amorphous indium gallium oxide with an atomic In:Ga ratio of 1:1, In atom (bonded to 5 O at 2.03 to 2.32 Å) (the lower in coupling of 2 such), quenched structure 7, no defects by r²SCAN (remark: such values missed their lab check, which had only other elements; a learned potential made the glass) -> QCC C_Q for In-115 -131 MHz, quadrupolar asymmetry 0.23
amorphous indium zinc oxide with an atomic In:Zn ratio of 5:1, In atom (bonded to 5 O; 3.35 Å from the defect) at interstitial H (charge -1; as H on metal; nearest metals In at 1.8 Å, In at 2.1 Å, In at 2.8 Å, In at 3.1 Å and In at 3.2 Å) by LAK on r²SCAN geometries (remark: such values missed their lab check, which had only other elements; a learned potential made the glass; usually not the lowest form at this charge) -> QCC C_Q for In-115 -116 MHz